First-principles data

rev-vdW-DF2 gives orthorhombic GaSeF (Pnnm, orthorhombic) a conduction-band effective mass of 0.25 m0.
r²SCAN gives tetragonal Sr<sub>2</sub>CaBN<sub>3</sub> (P4/mmm, tetragonal) a conduction-band effective mass of 0.32 m0.
r²SCAN gives tetragonal TiSiC<sub>2</sub> (P-4m2, tetragonal) a conduction-band effective mass of 0.47 m0.
rev-vdW-DF2 predicts that a 2D sheet of monoclinic ordered Sn<sub>0.5</sub>Ge<sub>0.5</sub>SSe (Cm, monoclinic) (2-layer stack) (remark: doubtful: the gap is so narrow that the bands may be inverted) has a conduction-band effective mass of 0.31 m0.
rev-vdW-DF2 gives monoclinic ordered Sn<sub>1.5</sub>Si<sub>0.5</sub>GeN<sub>4</sub> (Cm, monoclinic) a conduction-band effective mass of 0.17 m0.
GGA-PBEsol gives Hf3ZrNi4Ga2Bi2 (C2) a conduction-band effective mass of 0.52 m0.
rVV10 gives monoclinic RhTeBr (C2/m, monoclinic) a conduction-band effective mass of 0.35 m0.
r²SCAN gives monoclinic RbTlIn<sub>2</sub>I<sub>4</sub> (P2/m, monoclinic) (remark: doubtful) a conduction-band effective mass of 0.34 m0.